DFT results

r2SCAN+U shifted to the HSE06 gap predicts that MnBO3 (#15) has a calculated onset above band gap of 0.16 eV, an onset of direct absorption at 10 per μm of 3.11 eV, a direct absorption at 589 nm of 0.00 per μm and an efficiency of an ideal solar cell 0.5 μm thick by direct absorption of 17.5 %.

r2SCAN shifted to the HSE06 gap gives Hg6Ge2O7 (C2/m) a refractive index at 589 nm (along b) of 2.24, a refractive index at 589 nm (at 4° from c) of 2.29 and a refractive index at 589 nm (nearly perpendicular to the bc plane) of 2.79.